Hf₂TaNbGe₂ [Immm]
functional: vdW-DF-cx
density of states within about 0.2 eV of the Fermi energy: 0.456 states/eV per atom